According to DFT-LDA, alpha-soda ash has a calculated smallest valence-to-conduction band gap at the same k-point of 3.227 eV. At the HSE level, Ga3Al4P6As (space group R3m) ((0001) plane strained biaxially by +3.6%) shows a calculated smallest valence-to-conduction band gap at the same k-point of 1.998 eV, a ΔE vs. the undeformed cell of 27.92 meV per atom and a direction-averaged in-plane stress σip (positive for tension) of 6.174 GPa. According to GW (G0W0@PBE), TeBr (space group P-1) has a calculated smallest valence-to-conduction band gap at the same k-point of 1.663 eV. At the TPSSh level, Zn2Hg4SSe5 (space group P3m1) shows a calculated smallest valence-to-conduction band gap at the same k-point of 0.211 eV. According to HISS, C6H8N2Se2 (space group P2_1/c) (remark: doubtful: the k-mesh, or the interpolation on it, may be too coarse) has a calculated smallest valence-to-conduction band gap at the same k-point of 0.508 eV and a hole conductivity effective mass (directional harmonic mean) of 2.645 m_e. At the GGA-PBEsol level, LuAsO4 (lutetium arsenate) (space group I4_1/amd) shows a calculated smallest valence-to-conduction band gap at the same k-point of 3.613 eV. At the DD-r2SCANH level, LiC2N3 (space group Cmcm) shows a calculated smallest valence-to-conduction band gap at the same k-point of 7.255 eV. According to AM05, CaBiSe2Br (space group C2/m) ((001) plane strained biaxially by +0.75%) has a calculated smallest valence-to-conduction band gap at the same k-point of 1.708 eV. According to r²SCAN, BeCdZnSe3 (space group Imm2) (ε = -3.6% along [010], all other strain components zero) has a calculated smallest valence-to-conduction band gap at the same k-point of 1.889 eV. At the HSE level, Cd4Zn2S3Te3 (space group Cm) ((001) plane strained biaxially by +1%) shows a calculated smallest valence-to-conduction band gap at the same k-point of 1.022 eV, a ΔE vs. the undeformed cell of 1.391 meV per atom and a direction-averaged in-plane stress σip (positive for tension) of 0.939 GPa. At the GFN1-xTB (tight binding) level, 3R-tungsten disulphide (+0.5% uniaxial strain parallel to [1-100]) (remark: doubtful: it relaxed to a cell whose proportions differ from the given one's by over 8%) shows a calculated smallest valence-to-conduction band gap at the same k-point of 2.108 eV. Experimentally, unstrained WS2 (3R, R3m) has a smallest direct gap of 2.06 eV (77 K, A exciton transition energy, exciton binding not added). At the DD-RSH-CAM level, Ag6SbNbS8 (space group P-4m2) shows a calculated smallest valence-to-conduction band gap at the same k-point of 3.683 eV. According to evGW0@r2SCAN, ordered GeSe0.5Te0.5 (space group Pmn2_1) has a calculated smallest valence-to-conduction band gap at the same k-point of 1.019 eV. At the LMBJ level, BeZn2SeTe2 (space group P3m1) shows a calculated smallest valence-to-conduction band gap at the same k-point of 2.102 eV. According to r2SCAN50, C40 chromium disilicide (space group P6_222) (ε = +2% along [11-20], all other strain components zero) has a calculated smallest valence-to-conduction band gap at the same k-point of 4.367 eV. In experiments on unstrained CrSi2 (P6222), the smallest direct gap is 0.67 eV (optical absorption). According to optB88-vdW, C29H23OP (space group Cc) (at 0.5 GPa) has a calculated smallest valence-to-conduction band gap at the same k-point of 3.430 eV. According to HSE, YbBO3 (space group R-3c) (remark: 4f levels left out) has a calculated smallest valence-to-conduction band gap at the same k-point of 7.516 eV and a median energy of optical excitations of 13.27 eV. According to DFT-LDA, Ca5P8 (space group C2/m) ((001) plane strained biaxially by +1%) has a calculated smallest valence-to-conduction band gap at the same k-point of 1.086 eV. At the LDA+U level, CaCu2Se2 (space group P-3m1) shows a calculated smallest valence-to-conduction band gap at the same k-point of 0.907 eV. According to DD-r2SCANH, SnO (stannous oxide) (space group P6_3mc) has a calculated smallest valence-to-conduction band gap at the same k-point of 2.560 eV. Experiment gives SnO (P4/nmm) a smallest direct gap of 2.27 eV. At the HSE level, Sr2ZrHfO6 (space group Fm-3m) shows a calculated smallest valence-to-conduction band gap at the same k-point of 5.091 eV. At the HSE level, BaPtO3 (barium platinate) (space group Cmcm) shows a calculated smallest valence-to-conduction band gap at the same k-point of 2.526 eV. At the HSE06@PBE level, KCdGeO3F (space group P-6m2) shows a calculated smallest valence-to-conduction band gap at the same k-point of 2.544 eV. At the HSE level, tetragonal zircon BVO shows a calculated smallest valence-to-conduction band gap at the same k-point of 3.862 eV.